Simulation summary

Al2Pt (Fm-3m, No. 225) (fluorite, under uniaxial compressive stress in the [100] direction) was studied in r2SCAN, where its effective elastic modulus of the slowest sound wave at a compressive strain of 8% equals 18.1 GPa and its effective elastic modulus of the slowest sound wave at a compressive strain of 10% equals 0.8 GPa. Within PBEsol, Co (Fm-3m, No. 225) (shear plane (111), shear direction [-1-12], remaining stresses zero) (remark: past the first instability in PBEsol) is found to have a minimum acoustic wave modulus ρv_min² (17.5% shear strain) of -3.5 GPa and a minimum acoustic wave modulus ρv_min² (21% shear strain) of -18.8 GPa. Within r2SCAN, GeTe (R3m, No. 160) (polar rhombohedral structure, in biaxial tension in (0001), equal strains in the plane, free along its normal) (remark: past the first instability in r2SCAN) is found to have a minimum acoustic tensor eigenvalue ρv² under 4% biaxial strain of -11.8 GPa, a minimum acoustic tensor eigenvalue ρv² under 8% biaxial strain of 0.3 GPa and a minimum acoustic tensor eigenvalue ρv² under 14% biaxial strain of 2.7 GPa. Within r2SCAN, GaSb (F-43m, No. 216) ((111)[11-2] shear superimposed on a constant hydrostatic tensile stress of 2 GPa, other stress components relaxed, stress and strain relative to the hydrostatic state) is found to have a minimum acoustic wave modulus ρv_min² (24.5% shear strain) of 5.7 GPa.